DFT results

Calculations on rhombohedral Ba<sub>3</sub>AgSbO<sub>6</sub> in R-3c, rhombohedral with r2SCAN meta-GGA yield a shortest Sb–O bond length of 2.02 Å, a shortest Ag–O bond length of 2.52 Å and a shortest Ba–O bond length of 2.70 Å.
With r2SCAN+rVV10, we obtain for triclinic PdAuF<sub>6</sub> in P-1, triclinic a shortest Pd–F bond length of 1.91 Å and a shortest Au–F bond length of 2.09 Å.
Calculations on cubic BaCl2 in Fm-3m with r2SCAN+rVV10 yield a shortest Ba–Cl bond length of 3.16 Å.
With r2SCAN meta-GGA, we obtain for orthorhombic CsTaB<sub>2</sub>O<sub>6</sub> in Pmn2<sub>1</sub>, orthorhombic a shortest B–O bond length of 1.35 Å, a shortest Ta–O bond length of 1.87 Å and a shortest Cs–O bond length of 3.13 Å.
With r2SCAN meta-GGA, we obtain for trigonal Rb<sub>2</sub>Al<sub>2</sub>Sb<sub>2</sub>O<sub>7</sub> in P-3m1, trigonal a shortest Al–O bond length of 1.71 Å, a shortest Sb–O bond length of 1.95 Å and a shortest Rb–O bond length of 3.04 Å.
With r2SCAN+rVV10, we obtain for orthorhombic Ba<sub>2</sub>MgP<sub>2</sub> in Ibam, orthorhombic a shortest Mg–P bond length of 2.60 Å and a shortest Ba–P bond length of 3.26 Å.
With r2SCAN meta-GGA, we obtain for rhombohedral CdZnSeS in R3m, rhombohedral a shortest Zn–S bond length of 2.43 Å, a shortest Zn–Se bond length of 2.44 Å and a shortest Cd–S bond length of 2.53 Å.
Calculations on trigonal BaGaGeH in P3m1, trigonal with r2SCAN meta-GGA yield a shortest Ga–H bond length of 1.72 Å, a shortest Ga–Ge bond length of 2.55 Å and a shortest Ba–H bond length of 2.58 Å.
With r2SCAN+U, we obtain for orthorhombic MnGeO<sub>4</sub> in Cmmm, orthorhombic a shortest Ge–O bond length of 1.87 Å and a shortest Mn–O bond length of 1.88 Å.
With r2SCAN meta-GGA, we obtain for monoclinic Ag<sub>2</sub>PO<sub>3</sub>F in C2/c, monoclinic a shortest P–O bond length of 1.52 Å, a shortest P–F bond length of 1.59 Å and a shortest Ag–O bond length of 2.36 Å.
Calculations on cubic Mg<sub>4</sub>Rh<sub>7</sub>As<sub>6</sub> in Im-3m, cubic with r2SCAN meta-GGA yield a shortest Rh–As bond length of 2.52 Å and a shortest Mg–Rh bond length of 2.86 Å.
With r2SCAN meta-GGA, we obtain for NiSi2P3 in Imm2 a shortest Ni–P bond length of 2.17 Å and a shortest Si–P bond length of 2.25 Å.
With r2SCAN meta-GGA, we obtain for Nd3CoGaSe7 in P63 a shortest Ga–Se bond length of 2.38 Å, a shortest Co–Se bond length of 2.60 Å and a shortest Nd–Se bond length of 2.96 Å.
With r2SCAN+U, we obtain for cubic MnSc<sub>2</sub>O<sub>4</sub> in Fd-3m, cubic a shortest Mn–O bond length of 2.09 Å and a shortest Sc–O bond length of 2.11 Å.
Calculations on orthorhombic BiCu<sub>3</sub>S<sub>4</sub> in Pmn2<sub>1</sub>, orthorhombic with r2SCAN meta-GGA yield a shortest Cu–S bond length of 2.25 Å and a shortest Bi–S bond length of 2.64 Å.
Calculations on cubic spinel Zn<sub>2</sub>GeO<sub>4</sub> with r2SCAN meta-GGA yield a shortest Ge–O bond length of 1.78 Å and a shortest Zn–O bond length of 2.09 Å.